crystal; symmetry; system; functional; remark; near-Fermi-level density of states (DOS, window half-width ≈ 0.2 eV) [states/eV per atom]
Hf₃Ti₂C₂N₃ (010) surface; Imm2; 4.5 Å slab; DFT (LDA); doubtful; 0.277